Simulation summary

When the reaction HCOOH* → HCOO* + H* on Ru(0001) precovered with 1.3 (Cp) per nm² (1.59 nm² cell) is calculated with harmonic transition-state theory on r2SCAN+rVV10//rev-vdW-DF2 (remark: the same calculation in rev-vdW-DF2 missed its lab check on clean surfaces' barriers; any barrier to entering the layer is left out), the log10 of the reaction probability per collision from the gas (300 °C, if the layer doesn't block it) is 0.0.

We ran rev-vdW-DF2 on the reaction of adsorbed WF6 with adsorbed SiH3 to form adsorbed WF5 and SiH3F on W(110) (remark: DFT didn't follow the whole path) and found that its W-F distance in the transition state (breaking bond) is 1.97 Å, its F-Si distance in the transition state (forming bond) is 3.76 Å, its magnitude of the transition state's imaginary frequency (rigid slab) is 47 cm-1, its net Bader charge on the adsorbate in the transition state is -1.55 e and its zero-point correction to the forward barrier is -0.01 eV.

When S on O's site next to S on O's site in monoclinic HfO2 [P21/c] (charge -1, spin 1/2, on the O site with 3 Hf at a mean 2.08 Å and the O site with 3 Hf at a mean 2.08 Å, about C1 symmetry, nucleus: Hf with 7 O at 2.07 to 2.29 Å, 3.09 Å from the atom with the most spin) is calculated with DD-PBE0 on HSE06 geometries (remark: hardly checked against measurements for such a metal; the orbital term is left out, and may be large; the isotropic part lacks core polarization), the isotropic ¹⁷⁷Hf hyperfine coupling a is -11.6 MHz and the axial ¹⁷⁷Hf hyperfine coupling b (A∥ = a + 2b) is 6.10 MHz.

We ran r2SCAN+rVV10 on the band of the Si-O stretch of OH bonded to Si (mixed with the bend of OH bonded to Si; motion of the slab's own bonds; the higher in wavenumber of 2 such; one mode per cell) at the reacting site before the step O-H* + SiMe3(NEt2) → O-SiMe2(NEt2)* + CH4 on amorphous SiO2 surface with 4.1 OH groups per nm² (1.5 nm² per periodic cell) (remark: one small patch, and a learned potential made the glass) and found that its mean length of the stretching bonds is 1.596 Å, its Cartesian force constant between the bond's two atoms (along the bond) is 32.1 eV/Å² and its share of the named motion in the band is 46 %.

We ran DD-PBE0 on HSE06 geometries on a S dopant on an O site (S_O) in monoclinic zirconium(IV) oxide (charge -1, spin 1/2, on the O site with 3 Zr at a mean 2.09 Å, about C1 symmetry, nucleus: Zr with 7 O at 2.06 to 2.30 Å, 5.63 Å from the atom with the most spin) (remark: hardly checked against measurements for such a metal; much of the isotropic part may be the PAW potential's error; the isotropic part is numerically unsure by about 3 MHz; the orbital term is left out, and may be large; the isotropic part lacks core polarization) and found that its isotropic ⁹¹Zr hyperfine coupling a is -5.21 MHz.

We ran r2SCAN on r2SCAN+rVV10 geometries on a surface N atom (bonded to 3 Si; 2.0 Å below the adsorbate-free surface's top heavy atom; N-Si 1.73 to 1.78 Å; one of 2 alike) beside reacted WF6 (split into F4W (on N) and 2 × F (on Si)) on bare (10-10)-oriented β-Si3N4 surface (adsorbed at an areal density of 0.76/nm²) (remark: other products may be lower) and found that its Bader charge of N (ground state) is -2.31 e and its Bader charge of N (with the core hole, counting its charge) is -1.74 e.

When the band of the symmetric C-H stretch of CH3 bonded to O (one mode per cell) at the reacting site before the step OMe* → O* + CH3* (earlier: OMe is adsorbed alone) on bare Mo(110) (1.1 nm² cell) is calculated with GGA-PBEsol (remark: such values missed their lab check in r2SCAN+rVV10), the harmonic wavenumber is 2932 cm-1.

We ran HSE on the Ga–Li complex (Ga_Al–Li_Al) in 2H-aluminium nitride (charge -1, spin 1/2, about Cs symmetry, nucleus: N with 2 Al at 1.88 Å, 1 Ga at 1.93 Å and 1 Li at 2.36 Å, with the most spin) and found that its principal ¹⁴N hyperfine value (smallest in size) is -10.2 MHz, its principal ¹⁴N hyperfine value (middle in size) is -10.7 MHz, its principal ¹⁴N hyperfine value (largest in size) is 95.1 MHz and its core-polarization part of the isotropic ¹⁴N hyperfine coupling is -35.0 MHz.

When Ir(acac)(CO)2* → Ir(acac)(CO)* + CO* on Ir(111) with 15.5 Zn per nm² preadsorbed (1.61 nm² cell, acac: acetylacetonate) is calculated with harmonic transition-state theory on RPBE//rev-vdW-DF2 (remark: may be too fast, as any rise to the separated fragments isn't counted; the reactant is unbound in this method, so this means little), the log10 of the forward rate constant in s⁻¹ (200 °C) is -2.0, the log10 of the forward rate constant in s⁻¹ (300 °C) is 0.7 and the log10 of the forward rate constant in s⁻¹ (400 °C) is 2.7.

We ran BEEF-vdW on rev-vdW-DF2 geometries on an ordered monolayer of the alkene C8H7F9 (Si-H* + R-CH=CH2 → Si-CH2CH2R*, R = 1H,1H,2H,2H-perfluorohexyl) on H-passivated Si(111) surface with one H per top-layer Si (surface density 3.13 molecules per nm², 2 in each cell) (remark: this kind of calculation missed its lab check; such changes were mostly too negative) and found that its change in work function on coating (the step in the vacuum level, with no band bending) is 0.33 eV.

When the Zr–O complex (Zr_La–O_i) in hexagonal lanthanum sesquioxide [No. 164] (net charge +1, on the oxygen lattice site with 6 O–La bonds of 2.73 Å) is calculated with r²SCAN, the Bader charge of O (one atom 1.1 Å from the defect's centre) is -0.76 e, the Bader charge of O (one atom 2.0 Å from the defect's centre) is -1.32 e, the Bader charge of O (one atom 2.2 Å from the defect's centre) is -1.37 e, the Bader charge of O (one atom 2.3 Å from the defect's centre) is -1.42 e, the Bader charge of O (one atom 2.4 Å from the defect's centre) is -0.76 e and the Bader charge of O (one atom 2.9 Å from the defect's centre) is -1.35 e.

When Cr on Ga's site in zinc-blende GaP [F-43m] (charge 0, spin 3/2, about C3v symmetry, nucleus: Ga with 4 P at 2.36 to 2.38 Å, 3.83 Å from the atom with the most spin, mean of 6 alike) is calculated with HSE (remark: the isotropic part lacks core polarization), the isotropic ⁶⁹Ga hyperfine coupling a is 20.7 MHz and the axial ⁶⁹Ga hyperfine coupling b (A∥ = a + 2b) is 0.57 MHz.

We ran HSE on P on Si's site near the interface of SiO2 on Si0.75Ge0.25(001) strained to Si (at a depth of 1.1 Å in amorphous SiO2 from interface 1, 4-fold coordinated by O) (remark: one site in one model) and found that its net spin moment (charge state 0) is 1 μB, its length of the P atom's shortest bond, to O (charge state 0) is 1.609 Å, its intrinsic atomic orbital (IAO) charge of the P atom (charge state 0) is 1.33 e and its largest Hirshfeld spin of one atom, on Ge (charge state 0) is 0.42 μB.

We ran r²SCAN on an O atom (bonded to 4 In; 2.54 Å from the defect) at an O vacancy (charge 0; the missing O was bonded to 4 In; nearest metals In at 1.7 Å, In at 2.0 Å, In at 2.5 Å, In at 2.9 Å and Zn at 3.7 Å) in amorphous phase of In-Ga-Zn-O with 10:1:1 cation stoichiometry (remark: not checked against measurements; a learned potential made the glass; with the core hole its sign may differ) and found that its initial-state O 1s binding-energy shift (relative to its element's mean in the defect-free film) is 0.31 eV and its initial-state O 1s binding-energy shift (relative to the same atom without the defect) is 0.20 eV.

When the Zr–Zr complex (Zr_Sc–Zr_Sc) in bixbyite scandium sesquioxide (charge 0, on the Sc site with 6 O at 2.08 to 2.16 Å, atom: Zr with 6 O at 2.07 to 2.31 Å, part of the defect) is calculated with PBEsol ΔSCF on r2SCAN geometries (remark: such values missed their lab check, which had only other elements), the core-level Zr 3d binding-energy shift (relative to Zr on Sc's site at charge +1) is -1.32 eV.

We ran rev-vdW-DF2 on the band of the antisymmetric C-H stretch of CH3 bonded to N (the 2nd highest in wavenumber of 3 such; 3 modes per cell) at the reacting site after the step Si-H* + Hf(NMe2)4 → Si-Hf(NMe2)3* + HNMe2 on 4H-SiC(0001) surface with each topmost Si atom terminated by one H (1.0 nm² per periodic cell) (remark: not checked against measurements; the product may have lower forms) and found that its infrared intensity (per cell, field normal to the surface) is 3.6 km/mol.

We ran HISS on N on O's site next to interstitial H in bixbyite In2O3 [Ia-3] (net spin 0 μB at charge +2 and 1 μB at charge +1, in a metastable form at charge +2) (remark: one charge is never the lowest (negative U); a lower electronic state was found; one vibration describes it poorly; such barriers missed their lab check, and real ones can be far lower) and found that its classical capture barrier from the configuration-coordinate curves (electron capture at charge +2) is 0.49 eV.

When an orthorhombic (Pca2_1) HfO2(001) ferroelectric capacitor with Ru(0001) electrodes at zero bias (8 cation planes thick, hcp Ru strained to fit the film, abrupt single-domain model, polarization counted from cubic fluorite, polarized from bottom to top, with one O moved from the film's outermost layer into the electrode at the top interface, one per 79 Å², neutral cell) is calculated with r2SCAN+rVV10 (remark: not checked against measurements; the electrode is strained by up to 6.4%), the number of electrons that the defect gives the bottom electrode's own atoms (Bader) is 0.05, the number of electrons that the defect gives the top electrode's own atoms (Bader) is -0.24, the Bader charge of the moved O is -0.94 e and the depth of the moved O past the electrode's first metal plane is 0.68 Å.

We ran DD-PBE0 on HSE06 geometries on the In–vacancy complex (In_Ga–V_Ga) in wurtzite gallium mononitride [No. 186] (charge -1, spin 1, about Cs symmetry, nucleus: In with 4 N at 2.04 to 2.19 Å, part of the defect, 4.57 Å from the atom with the most spin) and found that its quadrupole coupling eQVzz/h of ¹¹⁵In is -234 MHz and its net spin on the atom (in its Voronoi cell) is 0.001 electrons.

When the vacancy–H complex (V_In–H_i) in monoclinic indium gallium zinc oxide [No. 10] (ordered cation arrangement, at the In site with 6 O nearest neighbours, mean distance 2.19 Å, net magnetization 1 μB in charge state +1 and 0 μB in charge state 0) is calculated with HSE (remark: one charge is never the lowest (negative U)), the mass-weighted displacement ΔQ between the charge states (+1/0) is 3.45 amu^½ Å and the largest displacement of an atom between the charge states (+1/0) is 0.25 Å.

When a Bi dopant on a Sn site (Bi_Sn) in tetragonal rutile tin(IV) oxide (total magnetic moment 0 μB for q = +1 and 1 μB for q = 0) is calculated with HSE, the mass-weighted displacement ΔQ between the charge states (+1/0) is 1.35 amu^½ Å and the largest displacement of an atom between the charge states (+1/0) is 0.10 Å.

We ran r2SCAN-D4//ωB97X-D3(BJ) on the gas-phase ligand-exchange reaction WOF4 + In(CH3)3 → WO(CH3)F3 + In(CH3)2F (remark: not checked against measurements) and found that its transition-state enthalpy at 298 K (relative to the separated reactants, singlet path, step 2 of 2) is 10.1 kJ/mol.

When Ga on Hf's site next to La on Hf's site in HfZrO4 [Pc] (polar orthorhombic phase, Hf and Zr in alternate (001) planes, charge -1, spin 1/2, about C1 symmetry, nucleus: Ga with 4 O at 1.88 to 1.93 Å, part of the defect, 2.81 Å from the atom with the most spin) is calculated with r2SCAN on HSE06 geometries (remark: this charge is never the stable one; the isotropic part lacks core polarization; in a test radical the isotropic part was over 25% off the all-electron value), the isotropic ⁶⁹Ga hyperfine coupling a is -39.1 MHz and the axial ⁶⁹Ga hyperfine coupling b (A∥ = a + 2b) is -0.69 MHz.

When an O atom (bonded to 1 Si at 1.60 Å and 1 Zr at 2.00 Å with an angle of 102°; 2.3 Å from the defect's centre; 1.4 Å into the amorphous SiO2 from the interface) at interstitial H (charge -1; 2.5 Å into the amorphous SiO2 from the interface) in a stack of amorphous ZrO2 film on amorphous SiO2 is calculated with HSE06 ΔSCF (remark: atoms' shifts narrowly missed their lab check; one small model of the interface), the core-level O 1s binding-energy shift (relative to the same atom without the defect) is -0.29 eV.